Simulation summary

Calculations on a free-standing 0.77 nm diameter [111] nanowire of ScAl [Pm-3m] (14 atoms per repeat, as Al7Sc7, 300 K, current along the wire) with RPBE on rescaled r²SCAN geometries (remark: not checked against measurements; partly reconstructed from the ideal cut; very sensitive to the Fermi level) yield a ballistic conductance for a Fermi level shift of -0.2 eV of 4.06 G₀, a ballistic conductance for a Fermi level shift of -0.1 eV of 3.46 G₀, a ballistic conductance for a Fermi level shift of +0.1 eV of 2.20 G₀ and a ballistic conductance for a Fermi level shift of +0.2 eV of 1.80 G₀. With r²SCAN+rVV10, we obtain for a Pca2_1 ZrO₂ (101) slab in vacuum (8 cation layers) (P_s ∥ c, each face modified by 1 × (3 O out, 2 N in) per 37 Å² cell, faces labeled by P as cut) (remark: not checked against measurements; the film left that phase as it relaxed, and what it became depends on the search) an interlayer relaxation between cation layers 7 and 8 relative to the bulk (numbered from the positive polar surface) of -18.7 %. Calculations on the band of the Si-O stretch of OH bonded to Si (mixed with the motion of the slab's own bonds; bend of OH bonded to Si; the higher in wavenumber of 2 such; 4 modes per cell) at the reacting site after the step Zn-O-H* + HfCl4 → Zn-O-HfCl3* + HCl (earlier: ZnMe2 binds at O-H and loses Me as CH4, then H2O replaces the grafted group's Me with OH, releasing CH4) on alpha-cristobalite SiO₂ (101) surface carrying 4.9 × 10¹⁴ single silanols/cm² (in-plane cell area of 1.6 nm²) with GGA-PBEsol (remark: the product may have lower forms) yield a bond length averaged over the stretching bonds of 1.634 angstrom. Calculations on a neutral Te atom on Ge's site in clean Ge(001)-2×1, strained by −3.0% in its plane (1.20 nm² cell) with rev-vdW-DF2//r²SCAN+rVV10 (remark: r2SCAN+rVV10 missed its lab check; includes a rearrangement of the surface; may include the trapping of the dopant's carrier) yield a segregation energy from the ninth to the top atomic layer, negative if favourable of -3.07 eV and a segregation energy from layer 9 to layer 4 (beneath a dimer row), negative if favorable of -1.20 eV. Calculations on InN (P63mc) with Si on 2.78% of the In sites (8.9×10²⁰ cm⁻³) (periodic array of neutral dopants, at the undoped r2SCAN lattice, no spin-orbit coupling) with LAK on r²SCAN geometries (remark: not checked against measurements) yield an impurity scattering potential for electrons (rms matrix element times cell volume) at q = 0.55 Å⁻¹ and 1.44 eV from the conduction band edge of 24 eV Å³. Calculations on chromium on the gold sublattice at the γ_us configuration for (111) slip by 1/6[112̄] in cubic gold [Fm3̄m] with r²SCAN yield a m_Cr at the fault-plane nearest site of 3.86 μ_B and a magnetic moment of the chromium atom at a site remote from the fault plane of 3.84 μ_B. With r²SCAN, we obtain for the recoil ejection of GeCl from the surface of p(2×2)-reconstructed Ge(100) slab (initially adsorbate-free, tilted dimers) with HCl added at an areal density of 0.8 nm⁻² (GeCl recoiling as a unit along the outward normal, bound to the surface by 3 Ge–Ge bonds, its Ge initially 2.04 Å below the uppermost atom, 1.28 nm² supercell at 0 K) (remark: Bader's method divides the host's own bonds unreliably) a QTAIM charge of the kicked Ge atom prior to the kick of 0.45 e and an average QTAIM charge of the Ge atoms directly bonded to it before the impulse of 0.05 e. With harmonic transition-state theory on rev-vdW-DF2, we obtain for SiI₃CH₃* dissociation into CH₃* + SiI₃* on the silicon-terminated (210) surface of HfSi (b < c < a setting) (remark: this method missed its lab check on barriers; an adsorbate has partly split; it probably has a faster way to split; only an estimate, as no saddle converged) a log10 of the forward rate constant in s⁻¹ at 200 °C of 6.1, a log10 of the forward rate constant in s⁻¹ at 300 °C of 7.4, a log10 of the forward rate constant in s⁻¹ at 400 °C of 8.3 and a log10 of the reverse reaction rate per site in s⁻¹ at unit coverages and 300 °C of 8.4. With r²SCAN+rVV10, we obtain for (001)-oriented polar orthorhombic ZrO₂ (space group Pca2_1) between short-circuited titanium-terminated TiN(111) electrodes (8 cation planes thick, rock-salt TiN strained to fit the film, abrupt single-domain model, polarization counted from cubic fluorite, with 1 O added for each outermost cation at its top interface) (remark: not checked against measurements; such voltages were far off in lab checks, mostly with the wrong sign) a built-in voltage V_bi (top minus bottom electron barrier, D = 0) of 0.52 V. Calculations on SiH₂CH₃(ads) on Si-terminated t-WSi₂(112) (F precoverage = 16.9 nm⁻²) (in-plane cell area 1.24 nm²) with optB88-vdW//rev-vdW-DF2 (remark: the same calculation in rev-vdW-DF2 missed its lab check on clean surfaces; the surface itself rearranges; the layer rearranges into a lower form than its reference; an adsorbed state may be short-lived; the layer has a lower arrangement that the search missed; may include a further rebuilding of the surface) yield a ΔE_ads relative to the clean surface (positive = weaker adsorption) of 1.07 eV. Calculations on a Zn atom (bonded to 4 O at 1.89 to 2.07 Å) in amorphous In-Zn oxide (In:Zn = 1:3) (defect-free, quenched sample 7) with r²SCAN with semicore states (remark: such values missed their lab check; a learned potential made the glass) yield a ⁶⁷Zn NMR quadrupolar coupling parameter C_Q of -22.4 MHz. With CCSD(T)//ωB97X-D3(BJ), we obtain for the gas-phase formation of MoH(O)₂Br and GeH₃Br from MoO₂Br₂ and GeH₄ via ligand exchange (remark: not checked against measurements; its basis overbinds saddles with such heavy atoms, so the barrier is probably too low) an activation enthalpy at 298 K relative to the separated reactants on the singlet surface of 118.6 kJ/mol. With RPBE on rescaled r²SCAN geometries, we obtain for a freestanding [110]-oriented nanowire, 1.57 nm in diameter, of tetragonal tantalum phosphide [I4₁md] (wire stoichiometry Ta₂₉P₂₉, 58 atoms in the 1D unit cell, temperature 300 K, axial current flow) (remark: not checked against measurements; partly reconstructed from the ideal cut) a ballistic conductance for a Fermi level shift of -0.2 eV of 5.50 G₀, a ballistic conductance for a Fermi level shift of -0.1 eV of 5.11 G₀, a ballistic conductance for a Fermi level shift of +0.1 eV of 5.93 G₀ and a ballistic conductance for a Fermi level shift of +0.2 eV of 6.23 G₀. Calculations on Pd migration by the vacancy mechanism in NbAl3 [I4/mmm] (on Al's site, paired with a vacancy of Al, rich limits set by the pure elements or spontaneous vacancies, ignoring other compounds) with r²SCAN (remark: this method missed its lab check; diffusion in real samples may be far faster) yield a diffusion activation energy at the equilibrium vacancy concentration under Nb-rich conditions of 3.96 eV and a diffusion activation energy at the equilibrium vacancy concentration under Al-rich conditions of 4.60 eV. With LAK on r²SCAN geometries, we obtain for an O atom (bonded to 1 In and 3 Zn; 2.91 Å from the defect) at interstitial H (charge -1; as H on metal; nearest metals Zn at 1.7 Å, Zn at 1.7 Å, Zn at 2.6 Å, Zn at 2.7 Å and Zn at 3.0 Å) in amorphous multicomponent oxide with In, Ga and Zn cations in a mole ratio of 2:1:3 (remark: such values missed their lab check; a learned potential made the glass; usually not the lowest form at this charge; includes a lasting rearrangement of the glass) a ¹⁷O quadrupolar coupling constant C_Q of -3.44 MHz. Calculations on Ge dangling bond back-bonded to two Ge and one O near the SiO₂/Ge(001) interface (0.6 Å into the Ge from interface 1, total charge 0, reaction: Ge• + HCl → Ge-Cl + H) with LC-ωPBE (remark: one path at one site in one model; a route with other bond changes is lower; the released atom ends up bonded, not free; an end point may not be fully relaxed; may include a change elsewhere in the stack; more than one step, with one saddle converged; the path dips below its start; not checked against measurements) yield a forward activation energy of 1.78 eV.